First-principles data

the study of a defect (r2SCAN, along one configuration coordinate) predicts that Bi incorporated on the Si sublattice in moganite (SiO₂) in No. 15 has a full width at half height of the defect luminescence band at 300 K of 0.76 eV and a total Huang-Rhys (HR) factor of the defect centre of 12.9.

hybrid DFT (HSE06) gives monoclinic SnCu₂Se₂S in No. 9 a calculated VBM–CBM gap of 0.37 eV.

the study of adsorption in HSE06 (starting from r2SCAN's structures) predicts that the trigonal ZrHfN(10-11) surface in No. 156 (remark: on one of two sides that nearly tie) has a DFT-HSE06 adsorption energy of atomic hydrogen of -1.515 eV.

r2SCAN+U+rVV10 predicts that Cu(IO3)2 in P21 has a B_0 of 43 GPa.

DFT (r2SCAN) gives InHf3N2 in P63/mmc an elongation of the equilibrium crystal habit of 1.13, a particle flatness (Wulff model) of 1, an area fraction of the dominant facet family in the Wulff shape of 51 %, an average surface energy γ_avg of the Wulff particle of 1.72 J m-2, a formation energy of a 5 nm nanoparticle of -1.165 eV/atom and a particle sphericity from the Wulff construction of 0.94.

hybrid DFT (HSE06) gives triclinic V₄Sr₇Te₁₂O₄₁ in No. 2 a calculated min. direct gap of 3.99 eV.

hybrid DFT (HSE06) gives tetragonal CrMgO₄ in No. 88 a calculated min. direct gap of 2.83 eV.

r2SCAN+rVV10 predicts that hexagonal Rb₂Se₂ in No. 189 (remark: with most of the surface rearranged) has an elongation of the equilibrium crystal habit of 1.03, a particle flatness (Wulff model) of 1, an area fraction of the dominant facet family in the Wulff shape of 51 %, an average surface energy γ_avg of the Wulff particle of 0.29 J m-2, a formation energy of a 5 nm nanoparticle of -1.016 eV/atom and a particle sphericity from the Wulff construction of 0.934.